{"formula": "Zn7S2Se5", "sg": "R3m, #160", "case": "ε = +2.25% along [0001], all other strain components zero", "xc": "GGA-PBE", "strain-induced change in total energy [meV atom⁻¹]": 3.562, "longitudinal stress in uniaxial tension (+) or compression (−) [GPa]": 2.443}
{"formula": "tetragonal rutile vanadium(IV) oxide", "xc": "TPSS", "D(E) averaged from about 0.2 eV below to about 0.2 eV above E_F [states/eV per atom]": 0.491, "degree of spin polarisation around E_F [%]": 99.60, "max. atomic spin moment m_s [μ_B]": 1.048}